First-principles data

gaseous SiH, name: silylidyne radical by ωB97M-V//ωB97X-D3(BJ) → Si 3p contribution to the hole orbital after ionisation without geometry relaxation 98 %, root-mean-square radius of the orbital emptied on vertical ionisation 1.6 angstrom